DFT results

DFT (PBEsol) run on Ga2Ti6C in P4/mmm finished: average DOS within approximately ±0.2 eV of the Fermi level = 1.019 states/eV per atom, isotropic shear modulus μ (Hill approximation) = 81.80 GPa, VRH-averaged elastic modulus E = 205.9 GPa, C11 = 269.2 GPa, C12 = 82.16 GPa, C13 = 96.03 GPa
HSE06 hybrid DFT run on AgCuAl2 in R3m finished: average DOS within approximately ±0.2 eV of the Fermi level = 0.318 states/eV per atom
r²SCAN+D3(BJ) run on GaZn2Rh4Ti in P4/mmm finished: average DOS within approximately ±0.2 eV of the Fermi level = 0.198 states/eV per atom
DFT (PBEsol) run on Au2AgSn in Pm, on the lattice of Au2InSn finished: average DOS within approximately ±0.2 eV of the Fermi level = 0.373 states/eV per atom, Fermi-surface average of vF = 8.781 10⁵ m/s, directionally averaged bare plasma frequency = 6.824 eV, ρ × λ (directional average) = 10.86 10⁻¹⁶ Ω m²